Simulation summary

Crystal	Space group	System	Method	Result
NiAs-type TiAs	-	at 4 GPa	r²SCAN+rVV10	density of states within about 0.2 eV of the Fermi level 0.728 states/eV per atom; mean Fermi velocity 3.285 10⁵ m/s
Au2InZn3	P-4m2	on the lattice of Au2InAl3	HSE06	density of states within about 0.2 eV of the Fermi level 0.284 states/eV per atom
HfV2N	P4/nmm	-	optB88-vdW	density of states within about 0.2 eV of the Fermi level 0.882 states/eV per atom
NbTaW2Mo4	P4/mmm	-	r2SCAN	density of states within about 0.2 eV of the Fermi level 0.437 states/eV per atom
ReFe4	I4/mmm	-	LDA	density of states within about 0.2 eV of the Fermi level 0.868 states/eV per atom; spin polarisation near the Fermi level 0.04 %; largest spin moment on one atom 2.407 μB
YZrNi4Al2	P-6m2	on the lattice of ScZrNi4Al2	r2SCAN	density of states within about 0.2 eV of the Fermi level 0.685 states/eV per atom
LaMg	Cmcm	-	r2SCAN	density of states within about 0.2 eV of the Fermi level 1.018 states/eV per atom; mean Fermi velocity 3.234 10⁵ m/s; Drude plasma energy (mean over directions) 3.654 eV; resistivity times mean free path, ρλ (mean over directions) 15.22 10⁻¹⁶ Ω m²
Cu2Si	Immm	-	r2SCAN	density of states within about 0.2 eV of the Fermi level 0.255 states/eV per atom; mean Fermi velocity 8.619 10⁵ m/s; shear modulus (Hill average) 47.59 GPa; Young's modulus (Hill average) 128.9 GPa; Poisson's ratio (Hill average) 0.355; longitudinal speed of sound in a polycrystal 5.428 km/s
Ga3AlN2As2	P3m1	-	optB88-vdW	density of states within about 0.2 eV of the Fermi level 0.131 states/eV per atom
TaTe2	R3m	-	LDA	density of states within about 0.2 eV of the Fermi level 0.919 states/eV per atom; mean Fermi velocity 2.633 10⁵ m/s
V2Mn	I4/mmm	-0.5% biaxial strain in the (110) plane	LDA	density of states within about 0.2 eV of the Fermi level 0.468 states/eV per atom; mean Fermi velocity 5.523 10⁵ m/s; energy relative to the unstrained cell 0.676 meV/atom; mean in-plane stress, positive in tension -1.990 GPa
CuAu2Zn	I-4m2	-	WC	density of states within about 0.2 eV of the Fermi level 0.299 states/eV per atom; mean Fermi velocity 11.15 10⁵ m/s
WHfS4	P-6m2	-	r²SCAN+rVV10	density of states within about 0.2 eV of the Fermi level 0.201 states/eV per atom
HfTiNbCu	P4mm	-	PBEsol	density of states within about 0.2 eV of the Fermi level 1.129 states/eV per atom; mean Fermi velocity 3.294 10⁵ m/s; Drude plasma energy (mean over directions) 5.056 eV; Drude plasma energy (in the basal plane) 5.387 eV; Drude plasma energy (along c) 4.318 eV; resistivity times mean free path, ρλ (mean over directions) 7.733 10⁻¹⁶ Ω m²
Ti3In2Al	P4/mmm	-	r2SCAN	density of states within about 0.2 eV of the Fermi level 0.810 states/eV per atom; Drude plasma energy (mean over directions) 3.951 eV; Drude plasma energy (in the basal plane) 4.590 eV; resistivity times mean free path, ρλ (mean over directions) 12.71 10⁻¹⁶ Ω m²; resistivity times mean free path, ρλ (in the basal plane) 9.416 10⁻¹⁶ Ω m²; resistivity times mean free path, ρλ (along c) 42.30 10⁻¹⁶ Ω m²
PtCuAl6	P4/mmm	-	MS2	density of states within about 0.2 eV of the Fermi level 0.384 states/eV per atom